[HISS] YLu3Cu4C4 in Amm2 (remark: doubtful: it includes the strain energy of another functional's geometry): total energy with respect to the I-42m-ordered phase = 0.258 meV per atom
[PET-MAD-S 1.6 (machine-learned potential)] BeCu2ZrS4 in C2: total energy with respect to the I-42m-ordered phase = 3.048 meV per atom
[PET-MAD-S 1.6 (machine-learned potential)] AuCu2GaTe4 in Pmm2: total energy with respect to the I-42m-ordered phase = 1.426 meV per atom
[AM05] MgGa2Te4 in C2 (remark: doubtful: it includes the strain energy of another functional's geometry): total energy with respect to the I-42m-ordered phase = -20.03 meV per atom
[r2SCAN meta-GGA] Be2CuScTe4 in Aem2: total energy with respect to the I-42m-ordered phase = -1.080 meV per atom
[r2SCANh] NaMg2InSe4 in C2 (remark: doubtful: it includes the strain energy of another functional's geometry): total energy with respect to the I-42m-ordered phase = 12.72 meV per atom
[PBEsol+D3(BJ)] MgLi2SiS4 in Ama2 (remark: doubtful: it includes the strain energy of another functional's geometry): total energy with respect to the I-42m-ordered phase = 193.2 meV per atom
[HSE06 hybrid DFT] AgCu2GaTe4 in Amm2 (remark: doubtful: it includes the strain energy of another functional's geometry): total energy with respect to the I-42m-ordered phase = -3.536 meV per atom
[PBEsol+D3(BJ)] BeCu2PbSe4 in Ama2 (remark: doubtful: it includes the strain energy of another functional's geometry): total energy with respect to the I-42m-ordered phase = 17.31 meV per atom
[PBE0] Na2InGaTe4 in Pmm2 (remark: doubtful: it includes the strain energy of another functional's geometry): total energy with respect to the I-42m-ordered phase = 4.537 meV per atom
[HSE06 hybrid DFT] Ag3AlS4 in Pc (remark: doubtful: it includes the strain energy of another functional's geometry): total energy with respect to the I-42m-ordered phase = 1.072 meV per atom
[r2SCAN+SOC] Cu2CdSnTe4 in P1 (remark: doubtful: it includes the strain energy of another functional's geometry): total energy with respect to the I-42m-ordered phase = 52.50 meV per atom
[HSE06 hybrid DFT] Mg2CuGaSe4 in Aem2: total energy with respect to the I-42m-ordered phase = 14.11 meV per atom
[DFT (PBEsol)] Rb2CsNbO4 in I-4: total energy with respect to the I-42m-ordered phase = 14.04 meV per atom
[HSE06 hybrid DFT] Rb2CdPbTe4 in P42/mcm (remark: doubtful: it includes the strain energy of another functional's geometry): total energy with respect to the I-42m-ordered phase = 69.01 meV per atom
[HSE03] Rb2ZnGeSe4 in P42/mcm (remark: doubtful: it includes the strain energy of another functional's geometry): total energy with respect to the I-42m-ordered phase = 153.1 meV per atom